crystal; space group; case; theory; remark; result
monoclinic zirconium(IV) oxide; P21/c; Ta_{Zr}-Cl_{O} pair, minimum-energy configuration at every charge state; HSE; "the supercell may bias an open shell's anisotropy; not checked against measurements"; "slope of the formation energy with tensile biaxial strain in the (001) plane (charge +1, Fermi level at the valence band top) -169 meV/%; slope of the formation energy with tensile strain under uniaxial stress along [100] (charge +1, Fermi level at the valence band top) 20 meV/%"
silicon (100) surface (2×1) whose dimers each carry one hydrogen atom and one OH group, with all the groups on the same side of the row; -; "surface Si atom (bonded to H and 2 Si, and to Ge of the adsorbate; 1.5 Å below the adsorbate-free surface's top heavy atom) beside reacted GeCl4 (split into Cl3Ge (on Si) and Cl (on Si)), adsorption density 0.85 nm⁻²"; r²SCAN ΔSCF on r²SCAN+rVV10 geometries; "its lab check passed, but had no case like this; the surface is metastable, as it has a lower form; includes a rearrangement of the slab; other products may be lower"; "core-level Si 2p3/2 binding energy (from the vacuum level of the adsorbate-free surface, calibrated to one measured line) 104.24 eV; core-level Si 2p3/2 binding-energy shift (relative to the substrate's own line) 0.67 eV; initial-state part of the Si 2p3/2 shift (relative to the substrate's own line) 0.44 eV; final-state (screening) part of the Si 2p3/2 shift (relative to the substrate's own line) 0.23 eV"
CF2CCHC(CF2)OH adsorbed on Al/Cu-terminated θ-CuAl2(101); -; -; rev-vdW-DF2; -; "shortest bond from adsorbate O to surface Al 2.26 Å; shortest bond from adsorbate C to surface Al 2.03 Å; shortest bond from adsorbate C to surface Cu 2.36 Å; O-C bond length within the adsorbate 1.40 Å; longest C-C bond length within the adsorbate 1.49 Å; longest C-F bond length within the adsorbate 1.41 Å"
monoclinic HfO2; P21/c; Ag on Hf's site, charge 0, spin 1/2, about C1 symmetry, nucleus: Hf with 7 O at 2.07 to 2.16 Å, 2.07 Å from the atom with the most spin; HSE; -; "net spin on the atom (in its Voronoi cell) -0.017 electrons; net s spin on the atom (in its PAW sphere) -0.001 electrons; net p spin on the atom (in its PAW sphere) -0.001 electrons; net d spin on the atom (in its PAW sphere) -0.017 electrons"
H2O adsorbed on Ir(211) precovered with 1.6 acac per nm²; -; 1.82 nm² cell, acac: acetylacetonate; optB88-vdW//rev-vdW-DF2; "the same calculation in rev-vdW-DF2 missed its lab check on clean surfaces; the layer rearranges into a lower form than its reference; the search may have missed a lower arrangement of the layer"; adsorption energy (negative if bound) -0.83 eV
gaseous Hf(MeCp)2Me(OMe); -; name: methoxo(methyl)bis(methylcyclopentadienyl)hafnium; G0W0@ωB97X-D3(BJ)//ωB97X-D3(BJ); not checked against measurements; "binding energy of occupied level 19 (counted from the highest, with levels of like energy grouped) 21.3 eV; binding energy of occupied level 20 (counted from the highest, with levels of like energy grouped) 21.4 eV; binding energy of occupied level 21 (counted from the highest, with levels of like energy grouped) 22.3 eV; binding energy of occupied level 22 (counted from the highest, with levels of like energy grouped) 23.8 eV; binding energy of occupied level 23 (counted from the highest, with levels of like energy grouped) 26.9 eV; binding energy of occupied level 24 (counted from the highest, with levels of like energy grouped) 29.4 eV"
an extra Sn atom in amorphous Mo2C; -; relaxed from the largest voids, mean over sites; RPBE on r²SCAN geometries; "the same calculation in r2SCAN missed its lab check; a learned potential made the glass; single hops understate the barrier to diffusion"; "barrier of the easiest single hop 1.88 eV; solution energy at the easiest hop's saddle (against bulk Sn) 4.13 eV"
oxygen vacancy near the a-HfO2/a-Al2O3 interface; -; at a depth of 0.9 Å in amorphous HfO2 from interface 1, with 1 Al and 2 Hf nearest neighbors; HSE; "one site in one model; the defect moves or rebonds away from this site; not converged with the cell's size; a lower structure may be missing; this method missed its lab check"; "transition level above valence band of amorphous HfO2 (+2/0) 4.04 eV; transition level below conduction band of amorphous HfO2 (+2/0) 1.51 eV; transition level above valence band of amorphous Al2O3 (+2/0) 4.20 eV; transition level below conduction band of amorphous Al2O3 (+2/0) 1.24 eV"
Ru(C2H5)F4* → Ru(C2H4)F4* + H* on Al/Ru-terminated RuAl(110); -; -; r²SCAN+rVV10//rev-vdW-DF2; "the same calculation in rev-vdW-DF2 missed its lab check; the slab's lower magnetic state isn't used"; activation barrier from the adsorbed reactant 1.14 eV
In-Ga-O in the amorphous phase (In:Ga at. ratio 1:5); -; "O atom (of a hydroxyl; neighbours Ga at 2.07 Å (which has 5 O), In at 2.24 Å (6 O), In at 2.26 Å (6 O); H at 0.978 Å; 0.98 Å from the defect) at interstitial H (charge +1; as a hydroxyl; nearest metals In at 2.4 Å, Ga at 2.5 Å, In at 2.6 Å, Ga at 3.0 Å and Ga at 3.4 Å)"; LAK with a full core hole on r²SCAN geometries; "such values missed their lab check; a learned potential made the glass"; "shift of the onset of the O K-edge absorption (relative to the same atom without the defect) 1.89 eV; shift of the centroid of the O K-edge absorption (relative to the same atom without the defect) 0.78 eV"
porous low-k organosilicate glass (SiCOH) with two methyl groups per three Si atoms (simulated as Si27C18O45H54); -; one NO molecule, closest guest–host pair O···H at 2.82 Å, in one cell's bottleneck centred 2.87 Å from the nearest atom of the glass without the guest; r²SCAN+rVV10; "not checked against measurements; the glass is a bond-switching model; the search can miss sites where the gas takes an electron or reacts; a lower path may be missing; the top is approximate, as no saddle converged"; "barrier to permeation (highest point of the easiest path through the glass, relative to the free gas) -0.15 eV; barrier to diffusion (highest point of the easiest path through the glass, relative to the lowest site) 0.09 eV; zero-point correction to the barrier to permeation 0.01 eV"
isolated Zr adatom on the clean (010) surface of NiSi (space group Pnma, shortest axis b); -; -; r²SCAN+rVV10; "the thin slab distorts; the surface is metastable, as it has a lower form"; "distance to the nearest Si atom (at the easiest hop's saddle) 2.45 Å; height above the clean surface's outermost atom (at the easiest hop's saddle) 1.50 Å; Bader charge (at the easiest hop's saddle) 1.16 e; magnitude of its Hirshfeld spin moment (at the easiest hop's saddle) 0.34 μB"